HSE06 predicts that LuHSe [P-6m2] has a calculated minimum direct energy gap of 2.71 eV and a calculated band gap with SOC of 2.14 eV.

HSE06 gives CrAg2F5 [Immm] a calculated minimum direct energy gap of 3.42 eV.

HSE06 predicts that RhFeNa4O6 [C2] has a calculated minimum direct energy gap of 1.22 eV.

HSE06 predicts that C13H20Br2N4Ni [P-1] has a calculated minimum direct energy gap of 3.56 eV.

HSE06 predicts that LaLiOTe [P4/nmm] has a calculated minimum direct energy gap of 3.12 eV, a calculated band gap with SOC of 2.65 eV and a calculated Eg^dir (with SOC) of 2.83 eV.

r2SCAN+U predicts that Co4Y8Ba5O21 [I4/m] has a calculated minimum direct energy gap of 2.74 eV.

HSE06 gives CdLaPO [R-3m] a calculated minimum direct energy gap of 2.20 eV and a calculated band gap with SOC of 2.10 eV.

HSE06 gives CaLa2GeO6 [R-3] a calculated minimum direct energy gap of 6.51 eV and a calculated band gap with SOC of 6.28 eV.

r2SCAN+U predicts that Mn3K4F12 [I41/amd] has a calculated minimum direct energy gap of 1.63 eV.

r2SCAN+rVV10 gives PuC10O2N2H10Cl4 [P-1] a calculated minimum direct energy gap of 1.55 eV and a calculated band gap with SOC of 1.44 eV.

HSE06 gives BiAgLi2Br6 [C2] a calculated minimum direct energy gap of 3.63 eV, a calculated band gap with SOC of 2.75 eV and a calculated Eg^dir (with SOC) of 2.82 eV.

HSE06 gives CaCr2O4 [Fd-3m] a calculated minimum direct energy gap of 4.49 eV.